Task: estimate the PBEsol ΔSCF on r²SCAN+rVV10 geometries result for a surface Hf atom (bonded to 6 O, and to S of the adsorbate; 1.1 Å below the adsorbate-free surface's top heavy atom) beside intact adsorbed H2S on (001)-oriented monoclinic HfO2 after surface hydroxylation (7.6 × 10¹⁴ OH/cm² in bridging sites) (coverage 0.95 per nm²) (remark: its lab check passed, but had no case like this; its calibration, in a metal, may not carry over; less sure for a transition metal in a compound).
Answer: Hf 4f7/2 core ionization energy (relative to the vacuum level of the surface with no adsorbate, calibrated using one experimental peak) 20.99 eV